Calculations on Si on Hf's site next to a vacancy of O in monoclinic HfO2 (space group P21/c) (on the O site with 3 Hf neighbours at a mean 2.08 Å, net spin 0 μB at charge -2 and 1 μB at charge -3, in a metastable form at charge -2) with DD-r2SCAN (remark: it has rearranged away from the named sites; a lower electronic state was found; one charge is never the lowest (negative U); from an extrapolated curve; such barriers missed their lab check, and real ones can be far lower) yield a classical capture barrier from the configuration-coordinate curves (electron capture at charge -2) of 0.07 eV and a Marcus capture barrier (electron capture at charge -2) of 0.01 eV.